Relaxed structures from a DFT study of Mg on Si's site at the C core of the Lomer edge dislocation in SiC (F-43m)

They can include metastable forms and reference structures, such as a clean host or a free molecule. Learned potentials proposed many of the starting structures, and made any amorphous part.

The defect in the dipole's cell (C280MgSi279, charge -1, net moment 1 μB), relaxed in r2SCAN:
560
Lattice="15.3561 -15.482 -1.5404 15.3562 15.482 1.5401 0 0 12.3218" pbc="T T T"
C 23.544 -3.848 -0.142
Si 15.323 -13.815 0
C 16.977 -12.722 0
C 13.93 -12.642 0
Si 15.75 -9.396 0
Si 18.828 -9.445 0
Si 12.738 -9.321 0
Si 9.729 -9.211 0
C 20.429 -8.361 0
C 14.277 -8.265 0
C 17.315 -8.305 0
C 8.188 -8.196 0
C 11.27 -8.209 0
Si 6.649 -5.164 0
Si 9.726 -5.164 0
Si 12.734 -5.074 0
Si 15.731 -4.99 0
Si 18.823 -4.946 0.002
Si 21.962 -4.9 -0.006
Si 25.125 -4.9 -0.006
C 8.188 -4.179 0
C 5.18 -4.06 0
C 11.195 -4.061 0
C 14.16 -3.908 0
C 17.208 -3.861 0.001
C 20.334 -3.791 0.005
C 26.754 -3.791 0.005
Si 7.039 -1.041 0
Si 9.336 -1.042 0
Si 4.182 -0.678 0
Si 12.193 -0.678 0
Si 1.135 -0.58 0.001
Si 15.24 -0.58 0.001
Si 18.337 -0.506 0.002
Si 28.751 -0.506 0.002
Si 21.49 -0.34 0.018
Si 25.598 -0.34 0.018
C 15.084 -14.898 1.541
Si 14.08 -11.56 1.542
Si 17.127 -11.631 1.541
C 18.761 -10.563 1.541
C 15.669 -10.486 1.541
C 12.679 -10.374 1.541
Si 8.188 -7.186 1.54
Si 11.272 -7.189 1.54
Si 14.288 -7.197 1.54
Si 17.327 -7.192 1.541
Si 20.434 -7.209 1.541
Si 23.544 -7.214 1.54
C 6.641 -6.178 1.54
C 9.734 -6.178 1.54
C 12.777 -6.12 1.54
C 15.786 -6.084 1.54
C 18.866 -6.078 1.54
C 21.983 -6.055 1.541
Si 8.188 -3.177 1.54
Si 5.254 -3.018 1.54
Si 11.121 -3.019 1.54
Si 14.03 -2.822 1.54
Si 17.072 -2.754 1.541
Si 20.22 -2.632 1.541
Si 26.868 -2.632 1.541
Mg 23.544 -2.339 1.548
C 6.774 -2.05 1.54
C 9.602 -2.051 1.54
C 3.939 -1.759 1.54
C 12.437 -1.759 1.54
C 15.443 -1.668 1.54
C 18.505 -1.604 1.54
C 28.582 -1.604 1.54
C 21.551 -1.362 1.539
C 25.537 -1.362 1.539
Si 6.238 1.434 1.54
Si 10.137 1.434 1.54
Si 3.053 1.599 1.54
Si 13.322 1.599 1.54
Si 16.408 1.667 1.54
Si 19.421 1.77 1.54
Si 27.666 1.77 1.54
Si 22.255 2.083 1.54
Si 24.832 2.082 1.54
C 8.188 2.406 1.54
C 4.784 2.654 1.54
C 11.591 2.654 1.54
C 14.755 2.76 1.54
C 17.802 2.84 1.54
C 20.698 3.049 1.54
C 26.389 3.049 1.54
C 23.544 3.324 1.54
Si 6.622 5.942 1.54
Si 9.753 5.942 1.54
Si 12.903 6.037 1.541
Si 15.981 6.086 1.54
Si 18.993 6.161 1.54
Si 22.002 6.271 1.54
C 8.188 7.101 1.54
C 11.302 7.121 1.54
C 14.417 7.177 1.54
C 17.454 7.217 1.54
C 20.461 7.273 1.54
Si 18.998 10.408 1.54
Si 12.909 10.536 1.542
Si 16.001 10.492 1.54
C 14.523 11.621 1.541
C 17.571 11.574 1.54
Si 15.32 -13.816 3.081
C 16.974 -12.723 3.081
C 13.928 -12.642 3.086
Si 15.75 -9.396 3.081
Si 18.828 -9.445 3.081
Si 12.738 -9.321 3.081
Si 9.729 -9.21 3.081
C 20.429 -8.361 3.082
C 14.277 -8.265 3.081
C 17.315 -8.305 3.081
C 8.188 -8.196 3.081
C 11.27 -8.208 3.081
Si 6.649 -5.164 3.08
Si 9.726 -5.164 3.08
Si 12.734 -5.074 3.081
Si 15.731 -4.99 3.081
Si 18.824 -4.945 3.079
Si 21.971 -4.895 3.089
Si 25.117 -4.895 3.089
C 8.188 -4.179 3.081
C 5.18 -4.06 3.08
C 11.195 -4.061 3.081
C 14.16 -3.907 3.08
C 17.208 -3.861 3.08
C 20.334 -3.791 3.076
C 26.753 -3.791 3.076
Si 7.039 -1.041 3.08
Si 9.336 -1.042 3.081
Si 4.182 -0.677 3.08
Si 12.193 -0.678 3.081
Si 1.135 -0.58 3.08
Si 15.24 -0.58 3.08
Si 18.337 -0.506 3.079
Si 28.751 -0.506 3.078
Si 21.49 -0.341 3.062
Si 25.598 -0.341 3.063
C 5.901 0.376 3.081
C 10.474 0.376 3.081
C 2.807 0.516 3.081
C 13.568 0.516 3.081
C 16.647 0.584 3.081
C 19.721 0.705 3.095
C 27.367 0.706 3.095
C 22.717 1.067 3.08
C 24.371 1.067 3.08
Si 8.188 3.575 3.081
Si 4.909 3.76 3.081
Si 11.466 3.76 3.081
Si 14.604 3.851 3.081
Si 17.651 3.922 3.082
Si 20.608 4.098 3.081
Si 26.479 4.098 3.081
Si 23.544 4.284 3.081
C 6.597 4.779 3.081
C 9.778 4.779 3.081
C 12.97 4.919 3.081
C 16.062 4.995 3.081
C 19.052 5.108 3.081
C 22.013 5.269 3.081
C 25.075 5.269 3.081
Si 11.297 8.273 3.081
Si 14.405 8.29 3.081
Si 17.444 8.285 3.081
Si 20.459 8.293 3.08
C 9.748 9.427 3.081
C 12.866 9.404 3.081
C 15.945 9.398 3.08
C 18.955 9.362 3.08
Si 14.66 12.728 3.081
Si 17.701 12.66 3.08
C 16.289 13.815 3.08
C 23.544 -3.839 3.203
C 15.069 -14.904 4.62
Si 14.078 -11.56 4.623
Si 17.125 -11.632 4.622
C 18.76 -10.564 4.622
C 15.668 -10.486 4.622
C 12.678 -10.373 4.622
Si 8.188 -7.185 4.621
Si 11.272 -7.188 4.621
Si 14.287 -7.197 4.621
Si 17.326 -7.192 4.621
Si 20.431 -7.215 4.626
Si 23.544 -7.216 4.624
C 6.641 -6.177 4.621
C 9.734 -6.177 4.621
C 12.777 -6.119 4.621
C 15.786 -6.083 4.621
C 18.865 -6.078 4.621
C 21.974 -6.065 4.632
Si 8.188 -3.176 4.621
Si 5.251 -3.018 4.621
Si 11.124 -3.018 4.621
Si 14.04 -2.822 4.62
Si 17.096 -2.758 4.618
Si 20.258 -2.668 4.612
Si 26.83 -2.668 4.612
Si 23.544 -2.547 4.598
C 6.772 -2.05 4.621
C 9.603 -2.051 4.621
C 3.932 -1.759 4.62
C 12.443 -1.759 4.62
C 15.46 -1.669 4.62
C 18.554 -1.608 4.618
C 28.534 -1.608 4.618
C 21.76 -1.475 4.609
C 25.328 -1.475 4.609
Si 6.236 1.434 4.621
Si 10.138 1.434 4.621
Si 3.051 1.598 4.621
Si 13.324 1.598 4.621
Si 16.411 1.666 4.622
Si 19.423 1.77 4.624
Si 27.665 1.771 4.624
Si 22.254 2.082 4.616
Si 24.833 2.081 4.616
C 8.188 2.406 4.621
C 4.782 2.654 4.621
C 11.592 2.653 4.621
C 14.757 2.759 4.622
C 17.804 2.84 4.626
C 26.388 3.05 4.623
C 20.698 3.05 4.623
C 23.544 3.322 4.621
Si 6.622 5.942 4.622
Si 9.753 5.942 4.622
Si 12.903 6.037 4.621
Si 15.981 6.086 4.622
Si 18.993 6.161 4.621
Si 22.002 6.272 4.621
C 8.188 7.102 4.622
C 11.302 7.121 4.622
C 14.417 7.177 4.621
C 17.454 7.217 4.621
C 20.461 7.274 4.621
Si 18.998 10.408 4.621
Si 12.907 10.537 4.619
Si 16 10.493 4.621
C 14.523 11.621 4.62
C 17.571 11.575 4.62
Si 15.313 -13.82 6.161
C 16.969 -12.726 6.161
C 13.918 -12.649 6.161
Si 15.75 -9.395 6.161
Si 18.827 -9.447 6.163
Si 12.738 -9.32 6.161
Si 9.729 -9.209 6.161
C 20.427 -8.364 6.165
C 14.277 -8.264 6.161
C 17.315 -8.305 6.161
C 8.187 -8.195 6.161
C 11.27 -8.207 6.161
Si 6.649 -5.163 6.161
Si 9.726 -5.163 6.161
Si 12.735 -5.073 6.161
Si 15.733 -4.989 6.161
Si 18.823 -4.949 6.159
Si 21.964 -4.888 6.158
Si 25.123 -4.888 6.158
C 8.188 -4.178 6.161
C 5.178 -4.06 6.161
C 11.197 -4.06 6.161
C 14.164 -3.907 6.161
C 17.215 -3.86 6.16
C 20.34 -3.793 6.159
C 26.748 -3.793 6.159
C 23.544 -3.702 6.17
Si 7.038 -1.041 6.161
Si 9.337 -1.042 6.161
Si 4.177 -0.678 6.161
Si 12.198 -0.679 6.161
Si 1.125 -0.583 6.16
Si 15.251 -0.583 6.16
Si 18.357 -0.516 6.159
Si 28.731 -0.515 6.159
Si 21.552 -0.368 6.152
Si 25.536 -0.368 6.152
C 5.898 0.375 6.161
C 10.477 0.375 6.161
C 2.8 0.514 6.161
C 13.575 0.514 6.161
C 16.662 0.578 6.161
C 19.757 0.678 6.161
C 27.331 0.678 6.16
C 22.724 1.068 6.159
C 24.363 1.067 6.16
Si 8.188 3.575 6.162
Si 4.908 3.759 6.162
Si 11.467 3.759 6.162
Si 14.606 3.85 6.162
Si 17.653 3.922 6.163
Si 20.609 4.099 6.161
Si 26.478 4.099 6.161
Si 23.544 4.284 6.161
C 6.596 4.778 6.162
C 9.779 4.778 6.162
C 12.971 4.918 6.162
C 16.063 4.995 6.163
C 19.053 5.109 6.162
C 22.014 5.27 6.162
C 25.074 5.269 6.162
Si 11.301 8.267 6.166
Si 14.405 8.29 6.161
Si 17.444 8.285 6.161
Si 20.459 8.294 6.161
C 9.758 9.418 6.172
C 12.866 9.404 6.161
C 15.945 9.399 6.161
C 18.954 9.363 6.161
Si 14.635 12.724 6.159
Si 17.691 12.66 6.16
C 16.271 13.813 6.16
C 15.069 -14.904 7.702
Si 14.078 -11.56 7.699
Si 17.124 -11.633 7.701
C 18.758 -10.566 7.701
C 15.668 -10.487 7.7
C 12.678 -10.374 7.7
Si 8.188 -7.185 7.701
Si 11.273 -7.188 7.701
Si 14.288 -7.196 7.701
Si 17.327 -7.193 7.701
Si 20.434 -7.209 7.701
Si 23.544 -7.213 7.701
C 6.641 -6.177 7.701
C 9.734 -6.177 7.701
C 12.778 -6.119 7.701
C 15.788 -6.083 7.701
C 18.868 -6.077 7.701
C 21.987 -6.043 7.702
Si 8.188 -3.176 7.701
Si 5.25 -3.018 7.701
Si 11.125 -3.018 7.701
Si 14.042 -2.822 7.701
Si 17.099 -2.759 7.701
Si 20.26 -2.669 7.701
Si 26.828 -2.669 7.701
Si 23.544 -2.531 7.701
C 6.772 -2.05 7.701
C 9.604 -2.051 7.701
C 3.93 -1.76 7.701
C 12.445 -1.76 7.701
C 15.464 -1.67 7.701
C 18.56 -1.612 7.701
C 28.528 -1.611 7.701
C 21.772 -1.48 7.701
C 25.316 -1.48 7.701
Si 6.234 1.433 7.701
Si 10.14 1.433 7.701
Si 3.047 1.596 7.701
Si 13.328 1.596 7.701
Si 16.418 1.662 7.701
Si 19.438 1.758 7.701
Si 27.649 1.758 7.701
Si 22.255 2.082 7.7
Si 24.833 2.081 7.701
C 8.188 2.405 7.701
C 4.78 2.652 7.701
C 11.595 2.652 7.701
C 14.762 2.756 7.701
C 17.813 2.833 7.701
C 20.701 3.048 7.701
C 26.386 3.048 7.701
C 23.544 3.321 7.701
Si 6.621 5.94 7.703
Si 9.754 5.94 7.703
Si 12.904 6.035 7.703
Si 15.981 6.087 7.701
Si 18.993 6.162 7.701
Si 22.003 6.273 7.701
C 8.188 7.1 7.704
C 11.304 7.118 7.705
C 14.416 7.177 7.702
C 17.454 7.218 7.701
C 20.461 7.275 7.701
Si 18.996 10.409 7.701
Si 12.908 10.533 7.7
Si 15.998 10.493 7.701
C 14.517 11.622 7.701
C 17.567 11.575 7.701
Si 15.32 -13.816 9.241
C 16.974 -12.724 9.241
C 13.928 -12.642 9.236
Si 15.75 -9.396 9.24
Si 18.827 -9.447 9.24
Si 12.738 -9.321 9.241
Si 9.729 -9.21 9.241
C 20.428 -8.364 9.238
C 14.277 -8.265 9.241
C 17.315 -8.305 9.241
C 8.188 -8.196 9.241
C 11.27 -8.208 9.241
Si 6.649 -5.163 9.242
Si 9.726 -5.163 9.242
Si 12.735 -5.073 9.242
Si 15.733 -4.989 9.242
Si 18.823 -4.949 9.243
Si 21.963 -4.888 9.245
Si 25.124 -4.888 9.245
C 8.188 -4.178 9.242
C 5.178 -4.06 9.241
C 11.197 -4.06 9.242
C 14.164 -3.907 9.242
C 17.215 -3.86 9.242
C 20.34 -3.793 9.243
C 26.748 -3.793 9.243
C 23.544 -3.703 9.237
Si 7.038 -1.041 9.241
Si 9.337 -1.042 9.242
Si 4.177 -0.678 9.242
Si 12.198 -0.679 9.242
Si 1.125 -0.583 9.242
Si 15.251 -0.583 9.242
Si 18.357 -0.516 9.243
Si 28.731 -0.515 9.243
Si 21.551 -0.367 9.248
Si 25.537 -0.367 9.248
C 5.898 0.375 9.242
C 10.477 0.375 9.242
C 2.8 0.514 9.242
C 13.575 0.514 9.242
C 16.662 0.578 9.242
C 19.757 0.678 9.241
C 27.331 0.678 9.241
C 22.725 1.068 9.242
C 24.363 1.068 9.242
Si 8.188 3.573 9.241
Si 4.907 3.758 9.241
Si 11.468 3.758 9.241
Si 14.607 3.849 9.241
Si 17.653 3.922 9.239
Si 20.609 4.099 9.241
Si 26.478 4.099 9.241
Si 23.544 4.284 9.241
C 6.596 4.776 9.242
C 9.779 4.776 9.242
C 12.973 4.915 9.241
C 16.063 4.995 9.24
C 19.053 5.109 9.24
C 22.014 5.269 9.24
C 25.074 5.269 9.24
Si 11.297 8.272 9.242
Si 14.404 8.289 9.241
Si 17.443 8.286 9.241
Si 20.458 8.294 9.241
C 9.744 9.439 9.242
C 12.864 9.405 9.242
C 15.943 9.399 9.241
C 18.953 9.363 9.241
Si 14.632 12.723 9.241
Si 17.689 12.66 9.241
C 16.267 13.812 9.241
C 15.084 -14.899 10.781
Si 14.08 -11.56 10.78
Si 17.127 -11.631 10.781
C 18.761 -10.563 10.781
C 15.669 -10.487 10.781
C 12.679 -10.374 10.781
Si 8.188 -7.186 10.781
Si 11.272 -7.189 10.781
Si 14.287 -7.197 10.781
Si 17.326 -7.193 10.782
Si 20.429 -7.216 10.777
Si 23.544 -7.217 10.779
C 6.641 -6.178 10.781
C 9.734 -6.178 10.781
C 12.777 -6.12 10.781
C 15.786 -6.084 10.781
C 18.865 -6.078 10.782
C 21.974 -6.065 10.77
Si 8.188 -3.176 10.782
Si 5.251 -3.018 10.782
Si 11.124 -3.018 10.782
Si 14.04 -2.822 10.782
Si 17.096 -2.758 10.784
Si 20.258 -2.668 10.79
Si 26.83 -2.668 10.79
Si 23.544 -2.534 10.799
C 6.772 -2.05 10.781
C 9.604 -2.051 10.782
C 3.932 -1.759 10.782
C 12.443 -1.759 10.782
C 15.461 -1.669 10.783
C 18.554 -1.609 10.784
C 28.533 -1.609 10.784
C 21.76 -1.473 10.793
C 25.327 -1.474 10.792
Si 6.236 1.433 10.782
Si 10.139 1.433 10.782
Si 3.051 1.598 10.782
Si 13.324 1.598 10.782
Si 16.412 1.666 10.781
Si 19.423 1.771 10.778
Si 27.665 1.771 10.778
Si 22.254 2.083 10.786
Si 24.833 2.082 10.785
C 8.188 2.405 10.782
C 4.782 2.653 10.782
C 11.593 2.652 10.782
C 14.758 2.758 10.781
C 17.804 2.84 10.777
C 26.389 3.05 10.779
C 20.699 3.05 10.779
C 23.544 3.322 10.78
Si 6.621 5.94 10.78
Si 9.754 5.94 10.78
Si 12.904 6.035 10.78
Si 15.981 6.086 10.781
Si 18.993 6.161 10.781
Si 22.002 6.272 10.781
C 8.188 7.1 10.779
C 11.304 7.118 10.778
C 14.417 7.176 10.781
C 17.454 7.217 10.781
C 20.461 7.274 10.781
Si 18.996 10.409 10.782
Si 12.908 10.533 10.783
Si 15.998 10.493 10.782
C 14.516 11.622 10.782
C 17.567 11.575 10.782
C 5.901 0.376 12.322
C 10.474 0.375 12.322
C 2.807 0.516 12.322
C 13.568 0.516 12.322
C 16.647 0.583 12.321
C 19.721 0.706 12.307
C 27.367 0.706 12.307
C 22.717 1.068 12.322
C 24.371 1.067 12.321
Si 8.188 3.575 12.322
Si 4.909 3.759 12.322
Si 11.466 3.759 12.322
Si 14.605 3.851 12.322
Si 17.651 3.922 12.32
Si 20.608 4.098 12.321
Si 26.479 4.098 12.321
Si 23.544 4.284 12.321
C 6.597 4.778 12.322
C 9.778 4.778 12.322
C 12.97 4.919 12.322
C 16.062 4.995 12.321
C 19.052 5.108 12.321
C 22.013 5.269 12.321
C 25.075 5.269 12.321
Si 11.302 8.266 12.318
Si 14.405 8.289 12.322
Si 17.444 8.285 12.322
Si 20.459 8.293 12.322
C 9.757 9.417 12.311
C 12.866 9.404 12.322
C 15.945 9.398 12.321
C 18.954 9.362 12.321
Si 14.635 12.724 12.324
Si 17.691 12.66 12.322
C 16.27 13.813 12.323
